With r2SCAN, we obtain for Ti3TaC2Si2 (Pmm2) (at 6 GPa) an a of 2.990 Å, a lattice constant b of 5.650 Å, a c of 6.334 Å, a density ρ of 6.282 g/cm^3, a mean distance to the closest neighbouring atom of 2.264 Å and a minimum first-shell coordination distance d_min of Si of 2.606 Å.
With SevenNet-0 (machine-learned potential), we obtain for InSc6YN8 (C2/m) an E_form of -1.64 eV atom⁻¹.
With PBEsol, we obtain for SnMnAgTlI6 (R3) an E_form of -0.54 eV atom⁻¹.
Calculations on Mn5C3 (I4/mcm) with MACE-MPA-0 (machine-learned potential) (remark: doubtful: it relaxed to a cell whose proportions differ from the given one's by over 8%) yield an incompressibility of 297 GPa.
Calculations on AgLaSbF (P4/nmm) (constrained to the LaAgAsF lattice) with LAK yield a density of electronic states g(E) within roughly 0.2 eV on either side of the Fermi level of 0.027 states/eV per atom.
With HSE06, we obtain for Zn4La3Si2 (P-62m) (constrained to the Sc3Zn4Si2 lattice) an incompressibility of 179 GPa.
Calculations on BiNa2SbO4 (C2) with PBEsol yield a lowest ω_opt(Γ) (< 0 if imaginary) of 70.61 cm⁻¹.
With HSE06, we obtain for Fe5Si (P4/mmm) a V/N of 12.2 A^3/atom.
With MS-PBEl, we obtain for Cr2NiScO6 (R3) (remark: not the ground state) a total magnetic moment per atom of 0.70 μ_B/atom.
Calculations on Pb3Au2 (P63/mmc) (ε_biax = +1% in the (0001) plane) with r2SCAN yield an out-of-plane strain normal to (0001) of -1.726 %.
With PET-OMat-S (machine-learned potential), we obtain for V6Ti2Zr (C2/m) an E_form of 0.11 eV atom⁻¹.
Calculations on RbSbH6 (Pmmm) (at 2.5 GPa) with rVV10 yield a density of electronic states g(E) within roughly 0.2 eV on either side of the Fermi level of 0.117 states/eV per atom.
Calculations on TiVCr2N4 (Pmmm) (at 6 GPa) with r2SCAN yield a density of electronic states g(E) within roughly 0.2 eV on either side of the Fermi level of 0.565 states/eV per atom, a spin polarization P close to the Fermi level of 53.75 % and a largest atomic spin magnetic moment of 2.750 Bohr magnetons.
With SOGGA, we obtain for Tl2Li2SiS6 (Cc) a theoretical Eg of 1.36 eV.
With r2SCAN+rVV10, we obtain for Cr3W3Ge2 (R32) (on the lattice of V3Cr3Ge2) a density of electronic states g(E) within roughly 0.2 eV on either side of the Fermi level of 0.525 states/eV per atom.
With MS2, we obtain for ordered In0.75Ga0.25TaO4 (C2) (constrained to the In3GaV4O16 lattice) (remark: doubtful) an electron effective mass of 1.08 m₀.
Calculations on Cu4AgRh3 (P2/m) with PBEsol yield a density ρ of 10.77 g/cm^3, a mean distance to the closest neighbouring atom of 2.562 Å, an a of 5.361 Å, a lattice constant b of 2.675 Å, a c of 7.211 Å and a β angle of the conventional unit cell of 90.63 degrees.
With PBEsol, we obtain for Ba4Ta2O9 (P63/m) (-1.2% uniaxial strain along [1-100]) an energy relative to the unstrained structure of 0.753 meV/atom and a uniaxial stress (+ tensile, − compressive) of -1.158 GPa.
With PBEsol, we obtain for ordered In0.5Ga0.5P (P3m1) (ε_biax = -3% in the (0001) plane) a theoretical minimum direct band gap of 0.674 eV. Experiment gives unstrained In0.5Ga0.5P (alloy, F-43m) a band gap of 1.9 eV (298 K, direct, random alloy (disordered Ga/In)).
Calculations on Ta2Ti2HfN5 (R-3m) with PET-OMat-S (machine-learned potential) yield a V/N of 10.5 A^3/atom.
Calculations on SnSi4O9 (C2) (at 3 GPa) with GW (G₀W₀@r2SCAN) yield a theoretical Eg of 5.39 eV.
With PBEsol, we obtain for strontium metaniobate (Pmma) a harmonic mean of the directional hole effective masses of 2.197 m₀ and a median energy of optical transitions of 5.767 eV.
Calculations on AlIrCoTi (P4222) with LDA yield a density of electronic states g(E) within roughly 0.4 eV on either side of the Fermi level of 0.714 states/eV per atom, a spin polarization P close to the Fermi level of 6.47 % and a largest atomic spin magnetic moment of 0.638 Bohr magnetons.
With PBEsol, we obtain for ordered Sc4FeIn0.5Ga2.5 (I4/mmm) a V/N of 17.6 A^3/atom.